{"compound": "Pb₂ZrTiO₆", "space_group": "I4mm", "method": "DFT (PBE)", "remark": "doubtful", "conduction-band effective mass [m_0]": 0.89}
{"compound": "Sr₂PbZrO₆", "space_group": "Fm3̄m", "method": "DFT (PBEsol)", "conduction-band effective mass [m_0]": 0.38}